Crystal  Case  Functional  Remark  Electron affinity [eV]
Sc2 Se2 Te1  2D sheet, +2.4% in-plane biaxial strain  r²SCAN  -  4.52
SnS2  sheet, +1.6% uniaxial strain along a shortest lattice vector  GGA-PBEsol  -  5.34
Ge1 S2 Sn1  2D sheet, uniaxially strained in-plane by +1.5%, normal to a shortest lattice vector, remaining dimensions unchanged  rev-vdW-DF2  -  4.04
Ga1 In1 Te2  2D sheet  r²SCAN  doubtful  3.96